Calculated properties

## elementary step CH3OH* → CH2OH* + H* on EtCp-covered Rh(111) (1.9 EtCp nm⁻²), 1.57 nm² cell
harmonic transition-state theory on optB88-vdW//rev-vdW-DF2 results
remark: the same calculation in rev-vdW-DF2 missed its lab check on clean surfaces' barriers
log10 of the rate constant of the forward reaction in s⁻¹ at 200 °C: 2.2
log10 of the rate constant of the forward reaction in s⁻¹ at 300 °C: 3.9
log10 of the rate constant of the forward reaction in s⁻¹ at 400 °C: 5.1
300 °C reverse rate constant per site at unit coverages, log10(k/s⁻¹): 5.2
decadic logarithm of the reactive sticking coefficient at 300 °C in the absence of blocking by the layer: -5.8

## a-In–Ga–Zn–O with cation ratio In:Ga:Zn = 3:2:1, O atom (bonded to 1 In and 2 Ga; 3.03 Å from the defect) at an O vacancy holding one H (charge -1; as H on metal; the missing O was bonded to 2 In, 1 Ga and 1 Zn; nearest metals Zn at 1.8 Å, Ga at 2.0 Å, In at 2.2 Å, In at 2.6 Å and In at 3.3 Å)
DFT (r2SCAN) results
remark: such values missed their lab check; a learned potential made the glass; it may ionize in a larger cell; metals trap two of the electrons, and in HSE06 such forms are almost never as stable as charge +1; includes a lasting rearrangement of the glass
C_Q(¹⁷O): 5.59 MHz
asymmetry parameter η of the electric field gradient tensor: 0.53

## a-HfO2-coated a-SiO2, Hf atom (bonded to 7 O at 2.02 to 2.71 Å; bonded to the added O; 1.6 Å into the amorphous HfO2 from the interface) at interstitial O (charge 0; 1.8 Å into the amorphous HfO2 from the interface) in a stack
HSE06 ΔSCF results
remark: atoms' shifts narrowly missed their lab check; one small model of the interface; includes a wider rearrangement of the stack; atoms move off their sites; the frozen core made Hf's shifts 21% too large in test molecules
Hf 4f chemical shift from the average binding energy in the bulk-like region of the amorphous HfO2 in the absence of the defect: -0.01 eV

## Ru(0001) with hcp-site O at one-quarter-monolayer coverage in a (2×2) arrangement, band of the bend of CH bonded to two C and Pt (mixed with the C-C stretch of CH bonded to two C and Pt; antisymmetric deformation of CH3 bonded to Pt; the highest in wavenumber of 5 such; one mode per cell) at the reacting site after the step Pt(MeCp)Me3 → C9H15Pt* + H* (Pt(MeCp)Me3 dissociates at a C-H bond of the ring's methyl), 1.0 nm² cell
rev-vdW-DF2 results
remark: not checked against measurements; the product may have lower forms
out-of-plane IR intensity per cell: 6.1 km/mol